Simulation summary

At the PBEsol level, the band of the skeletal bend at CH bonded to two C and Hf (mixed with the bend of CH bonded to two C and Hf; skeletal bend at Hf bonded to five C and three O; the higher in wavenumber of 2 such; 2 modes per cell) at the reacting site after the step O-Hf(C5H5)(NMe2)(OH)* + H2O → O-Hf(C5H5)(OH)2* + HNMe2 (earlier: HfCp(NMe2)3 binds at O-H and loses NMe2 as HNMe2, then H2O replaces the grafted group's NMe2 with OH, releasing HNMe2) on α-cristobalite SiO2(101) with 4.9 single silanols per nm² (1.6 nm² cell) (remark: such values missed their lab check in r2SCAN+rVV10; the product may have lower forms) shows an intensity-weighted average harmonic wavenumber of 830 1/cm.